DFT results

Q: What does r2SCAN+D3(BJ)-ATM give for Sc on the Ti site (Sc_Ti) in AlB2-type TiB2 in #191 (1 of 8 replaced)?
A: The average DOS within approximately ±0.4 eV of the Fermi level is 0.121 states/eV per atom.

Q: What does DFT-PBE give for Hf on the Ca site (Hf_Ca) in GaCaN in #129 (1 of 8 replaced) (remark: doubtful)?
A: The average DOS within approximately ±0.4 eV of the Fermi level is 0.112 states/eV per atom.

Q: What does optB86b-vdW give for a neutral Ge interstitial (Ge_i) in Mo2SiGe3 in #26 (24-atom host supercell)?
A: The average DOS within approximately ±0.4 eV of the Fermi level is 0.332 states/eV per atom.

Task: estimate the DFT-r2SCAN result for Pb on the Ag site (Pb_Ag) (site 5 of 5) in Sn2HgAg5 in #6 (5% Pb substitution).
Answer: average DOS within approximately ±0.4 eV of the Fermi level 0.293 states/eV per atom

Task: estimate the DFT-PBEsol result for a neutral missing Ge atom (v_Ge) in PbGe in #216 (32-atom host supercell).
Answer: average DOS within approximately ±0.4 eV of the Fermi level 0.354 states/eV per atom

Q: What does DFT-PBEsol give for Cd on the Al site (Cd_Al) (4-fold site) in Al4CuPt in #166 (1 of 16 replaced)?
A: The average DOS within approximately ±0.4 eV of the Fermi level is 0.350 states/eV per atom.

Task: estimate the DFT (LDA) result for cubic Laves phase Al2Sc.
Answer: average DOS within approximately ±0.4 eV of the Fermi level 0.554 states/eV per atom

Task: estimate the DFT-PBE result for a neutral missing Cu atom (v_Cu) in CuCo in #166 (32-atom host supercell).
Answer: average DOS within approximately ±0.4 eV of the Fermi level 0.976 states/eV per atom, spin polarization ratio near the Fermi energy -62.11 %, total spin magnetic moment of the cell 24.26 μB and maximum local spin moment 1.566 μB